{"formula": "barium magnesium sulfide BaMgS2", "sg": "Cmcm, No. 63", "xc": "DFT-r2SCAN", "cell volume per atom [Å^3/atom]": 26.4}
{"formula": "NbO8Si2Y", "sg": "I-4m2, No. 119", "xc": "DFT-r2SCAN", "cell parameter a [angstrom]": 6.679, "length of lattice vector c [angstrom]": 5.951, "crystallographic density Dx [g/cc]": 4.579, "average nearest-neighbor distance [angstrom]": 1.717}
{"formula": "Pd2AgGa intermetallic", "sg": "P4/mmm, No. 123", "xc": "DFT-HSE06", "DOS near EF (about ±0.4 eV) [states/eV per atom]": 0.227, "highest zone-center phonon frequency of the computed cell [cm-1]": 219.0}
{"formula": "BeZnSe2", "sg": "I-42d", "xc": "DFT-r2SCAN", "remark": "without LO-TO splitting", "highest phonon wavenumber at q = 0 (without LO–TO splitting) [cm-1]": 512}